First-principles data

Formula	Space group	Functional	Energy of mixing from Cs4SSe and K4SSe in the R-3m structure [meV/atom]
Cs$_{2}$K$_{2}$SSe	R3m	RPA@r²SCAN	43.83